r2SCAN+rVV10 run on Pca2_1 ZrO2 (011) slab in vacuum (8 cation layers), polar c axis, 38 Å² surface cell with 2 H2O adsorbed per face and 1 H⁺ moved from the P+ face to the P− face (remark: not checked against measurements) finished: change from the bulk in the spacing between cation layers 1 and 2 (counted from the polarization's positive face) = -6.0 %, change from the bulk in the spacing between cation layers 2 and 3 (counted from the polarization's positive face) = 3.2 %, change from the bulk in the spacing between cation layers 3 and 4 (counted from the polarization's positive face) = -0.8 %, change from the bulk in the spacing between cation layers 4 and 5 (counted from the polarization's positive face) = 0.4 %, change from the bulk in the spacing between cation layers 5 and 6 (counted from the polarization's positive face) = -0.4 %, change from the bulk in the spacing between cation layers 6 and 7 (counted from the polarization's positive face) = 1.1 %
r2SCAN+rVV10 run on freestanding (010)-oriented nonpolar Pbcn Hf0.5Zr0.5O2 thin film with a thickness of 8 cation layers, bare slab with cations ordered in alternating Hf and Zr planes, Miller indices for a 4.9 × 5.7 × 5.2 Å cell (remark: this method missed its lab check) finished: change from the bulk in the spacing between cation layers 1 and 2 (counted from the face with the higher vacuum level) = -1.8 %, change from the bulk in the spacing between cation layers 2 and 3 (counted from the face with the higher vacuum level) = -0.4 %, change from the bulk in the spacing between cation layers 3 and 4 (counted from the face with the higher vacuum level) = -0.2 %, change from the bulk in the spacing between cation layers 4 and 5 (counted from the face with the higher vacuum level) = -0.1 %, change from the bulk in the spacing between cation layers 5 and 6 (counted from the face with the higher vacuum level) = -0.3 %, change from the bulk in the spacing between cation layers 6 and 7 (counted from the face with the higher vacuum level) = -0.6 %
r2SCAN+rVV10 run on freestanding HfO2 membrane with (101) faces and 10 cation layers, derived from the tetragonal P42/nmc polymorph, 3.6 x 3.6 x 5.2 Å reference cell for hkl, uncovered surfaces (remark: this method missed its lab check) finished: change from the bulk in the spacing between cation layers 1 and 2 (counted from the surface, mean of both faces) = -1.9 %, change from the bulk in the spacing between cation layers 2 and 3 (counted from the surface, mean of both faces) = -0.2 %, change from the bulk in the spacing between cation layers 3 and 4 (counted from the surface, mean of both faces) = 0.0 %, change from the bulk in the spacing between cation layers 4 and 5 (counted from the surface, mean of both faces) = 0.0 %, change from the bulk in the spacing between cation layers 5 and 6 (counted from the surface, mean of both faces) = 0.1 %